Computed values

- bare wurtzite ZnO(10-10), N atom (in C2H6N; bonded to 2 C, and to Zn of the surface) of the adsorbed product of the step Hf(NMe2)4 → Hf(NMe2)3* + NMe2*, coverage 0.75 per nm²: r2SCAN ΔSCF on r2SCAN+rVV10 geometries (remark: not checked against measurements; the product may have lower forms) ΔEB(N 1s) vs. N bonded to 2 C and 1 Hf in Hf(NMe2)4(g) -0.67 eV, initial-state term of ΔEB(N 1s), referenced to N coordinated to 2 C and Hf in the free Hf(NMe₂)₄ molecule 0.47 eV, final-state (FS) term of the N 1s CLS vs. N coordinated by 2 C and Hf in a free TDMAH molecule -1.14 eV